Computed values

According to r²SCAN+rVV10, the band of the rock of CH3 bonded to Si (the 2nd highest in wavenumber of 3 such; one mode per cell) at the reacting site after the step O-H* + O-SiMe2(NMe2)* → (O)2SiMe2* + HNMe2 (earlier: SiMe2(NMe2)2 binds at O-H and loses NMe2 as HNMe2) on amorphous SiO2 slab bearing 4.1 OH per square nanometer of surface (1.5 nm² per periodic cell) (remark: such values missed their lab check in r2SCAN+rVV10; one small patch, and a learned potential made the glass; the product may have lower forms) has a harmonic wavenumber of 747 cm⁻¹ and a harmonic wavenumber after deuteration (H → D) of 576 cm⁻¹.